Calculations on Bi2Sb2Se3Te3 in Cm (+1.12% shear strain between [001] and [010]) with PBE+D4 yield a strain-induced change in total energy of 0.348 meV per atom and a tangential stress of 0.326 GPa.
With SevenNet-0 (machine-learned potential), we obtain for wurtzite InAs in P63mc (-2% biaxial strain in the (0001) plane) a strain-induced change in total energy of 5.699 meV per atom and an average in-plane stress (tensile positive) of -1.618 GPa.
With GFN1-xTB (tight binding), we obtain for Al3GaAs4 in P-43m (-2.25% biaxial strain in the (111) plane) a strain-induced change in total energy of 9.508 meV per atom and an average in-plane stress (tensile positive) of -3.159 GPa.
Calculations on SnSi<sub>4</sub>Ge<sub>5</sub> in Imm2, no. 44 ((001) biaxial strain, ε = -2%) with DFT-r2SCAN yield a strain-induced change in total energy of 9.068 meV per atom and an average in-plane stress (tensile positive) of -3.182 GPa.
With DFT-r2SCAN, we obtain for beta-trigermanium tetranitride in P6<sub>3</sub>/m, no. 176 (+1.6% [0001] uniaxial strain, lateral dimensions fixed) a strain-induced change in total energy of 4.166 meV per atom and a uniaxial stress (+ tensile, − compressive) of 6.647 GPa.
With PET-OMat-S (machine-learned potential), we obtain for Ti3C2Si in P63/mmc (+0.5% uniaxial strain along [1-100]) a strain-induced change in total energy of 0.280 meV per atom and a uniaxial stress (+ tensile, − compressive) of 1.461 GPa.
Calculations on ZrTa<sub>6</sub>C<sub>7</sub> in R-3m, no. 166 ((0001) biaxial strain, ε = -1.5%) with PET-OMat-S (machine-learned potential) yield a strain-induced change in total energy of 8.787 meV per atom and an average in-plane stress (tensile positive) of -8.371 GPa.
With PET-OMAD-S (machine-learned potential), we obtain for B<sub>3</sub>NP<sub>2</sub> in Imm2, no. 44 ((100) biaxial strain, ε = +3%) a strain-induced change in total energy of 27.54 meV per atom and an average in-plane stress (tensile positive) of 14.79 GPa.
Calculations on β-Li2SO4 in P21/c (-1% uniaxial strain along [010]) with SevenNet-l3i5 (machine-learned potential) yield a strain-induced change in total energy of 0.199 meV per atom and a uniaxial stress (+ tensile, − compressive) of -0.518 GPa.
Calculations on GaBNP in P-6m2, no. 187 (+2.4% [11-20] uniaxial strain, lateral dimensions fixed) with revPBE+D3(BJ) yield a strain-induced change in total energy of 11.13 meV per atom and a uniaxial stress (+ tensile, − compressive) of 9.996 GPa.
With MACE-MPA-0 (machine-learned potential), we obtain for an ultrathin sheet of MoO<sub>2</sub>Br<sub>2</sub> (molybdenum dioxydibromide) (biaxial strain ε<sub>∥</sub> = -0.5%) a strain-induced change in total energy of 0.526 meV per atom and an average in-plane stress σ<sub>2D</sub> (+ tensile, − compressive) of -0.549 N/m.
With PET-OMat-S (machine-learned potential), we obtain for marcasite-type osmium diantimonide (-1% uniaxial deformation along [100]) a strain-induced change in total energy of 1.027 meV per atom and a uniaxial stress (+ tensile, − compressive) of -1.533 GPa.
With TPSS, we obtain for CuPt-ordered InAlP<sub>2</sub> ((0001) biaxial strain, ε = -3%) a strain-induced change in total energy of 21.69 meV per atom and an average in-plane stress (tensile positive) of -5.014 GPa.
Calculations on Al<sub>2</sub>NP in P3m1, no. 156 ((0001)-plane biaxial strain: -4.5%, cell clamped out of plane) with PET-OMat-S (machine-learned potential) yield a strain-induced change in total energy of 48.71 meV per atom and an average in-plane stress (tensile positive) of -12.59 GPa.
Calculations on TaNbO<sub>5</sub> in Pm, no. 6 ((010) biaxial strain, ε = +1%) with CHGNet 0.3.0 (machine-learned potential) (remark: doubtful) yield a strain-induced change in total energy of 4.283 meV per atom and an average in-plane stress (tensile positive) of 4.532 GPa.
With DFT-PBE, we obtain for 2H-copper(I) gallium oxide in P6<sub>3</sub>/mmc, no. 194 ((0001) biaxial strain, ε = -1%) a strain-induced change in total energy of 2.112 meV per atom and an average in-plane stress (tensile positive) of -2.730 GPa.
With MACE-MPA-0+D3(BJ) (machine-learned potential), we obtain for In<sub>5</sub>As<sub>4</sub>Sb in I-4m2, no. 119 (+0.75% shear deformation between [100] and [001]) a strain-induced change in total energy of 0.152 meV per atom and a tangential stress of 0.217 GPa.
Calculations on BaSrHf₂O₆ in P4/mmm (uniaxially strained by +2% along [110], zero transverse strain) with PET-OMAD-S+D3(BJ) (machine-learned potential) yield a strain-induced change in total energy of 5.084 meV per atom and a uniaxial stress (+ tensile, − compressive) of 5.779 GPa.
With DFT-PBEsol, we obtain for rutile titanium(IV) oxide ((001) biaxial strain, ε = -0.75%) a strain-induced change in total energy of 1.602 meV per atom and an average in-plane stress (tensile positive) of -2.843 GPa.
Calculations on Ca3AsSb in Pm-3m (+2.4% uniaxial strain along [110], other dimensions held) with DFT-PBEsol yield a strain-induced change in total energy of 3.749 meV per atom and a uniaxial stress (+ tensile, − compressive) of 1.605 GPa.
Calculations on LaY<sub>5</sub>Al<sub>2</sub>O<sub>12</sub> in Cm, no. 8 (+2.25% shear deformation between [001] and [010]) with DFT-PBEsol yield a strain-induced change in total energy of 1.168 meV per atom and a tangential stress of 1.250 GPa.
With rigid-ion Morse (force field), we obtain for MgZrTiO5 in Amm2 (+3% shear strain between [100] and [010]) a strain-induced change in total energy of 2.587 meV per atom and a tangential stress of 2.162 GPa.
With BLYP, we obtain for SnSi<sub>6</sub>Ge<sub>7</sub> in C2, no. 5 ((100) biaxial strain, ε = +1%) (remark: doubtful: it includes the strain energy of another functional's geometry) a strain-induced change in total energy of -8.830 meV per atom.
Calculations on Ba<sub>2</sub>ZrSnO<sub>6</sub> in P4/mmm, no. 123 ((100) biaxial strain, ε = -1.5%) with PET-OMAD-S (machine-learned potential) yield a strain-induced change in total energy of 6.932 meV per atom and an average in-plane stress (tensile positive) of -5.328 GPa.
With r²SCAN+D3(BJ), we obtain for HgBr<sub>2</sub> (mercury dibromide) in P4<sub>2</sub>/nmc, no. 137 ((001) biaxial strain, ε = -3%) a strain-induced change in total energy of 3.252 meV per atom and an average in-plane stress (tensile positive) of -0.536 GPa.
With PET-OMat-S (machine-learned potential), we obtain for Sn<sub>5</sub>GeSi<sub>4</sub> in Imm2, no. 44 ((001)-plane biaxial strain: -3%, cell clamped out of plane) a strain-induced change in total energy of 20.14 meV per atom and an average in-plane stress (tensile positive) of -4.074 GPa.
Calculations on MgZn4O5 in I-4 (+1% biaxial strain in the (001) plane) with rigid-ion Morse (force field) yield a strain-induced change in total energy of 0.521 meV per atom and an average in-plane stress (tensile positive) of 0.689 GPa.
Calculations on Cu<sub>3</sub>N (tricopper nitride) in Pm-3m, no. 221 (-3.6% uniaxial deformation along [001]) with PBEsol+U yield a strain-induced change in total energy of 13.25 meV per atom.
Calculations on Sn<sub>3</sub>Si<sub>7</sub> in R3m, no. 160 (+3% uniaxial deformation along [11-20]) with PET-OMAD-S (machine-learned potential) yield a strain-induced change in total energy of 5.363 meV per atom and a uniaxial stress (+ tensile, − compressive) of 2.410 GPa.
With DFT-r2SCAN, we obtain for Ta<sub>2</sub>NbV<sub>3</sub>N<sub>6</sub> in P-6, no. 174 ((0001) biaxial strain, ε = +1%) a strain-induced change in total energy of 4.213 meV per atom and an average in-plane stress (tensile positive) of 6.717 GPa.
With PET-OMat-S (machine-learned potential), we obtain for MoHf<sub>2</sub>C<sub>3</sub> in P6<sub>3</sub>mc, no. 186 (+4.5% uniaxial deformation along [11-20]) a strain-induced change in total energy of 6.809 meV per atom and a uniaxial stress (+ tensile, − compressive) of 2.892 GPa.
Calculations on zirconium thallium carbide MAX phase ((11-20) biaxial strain, ε = +1.5%) with PET-OMAD-S (machine-learned potential) yield a strain-induced change in total energy of 5.761 meV per atom and an average in-plane stress (tensile positive) of 3.361 GPa.